{"compound": "LaIn14As", "space_group": "P4/mmm", "system": "anion: As", "method": "r2SCAN+rVV10", "energy of hydrolysis to AsH3 [eV per H₂O]": -0.78}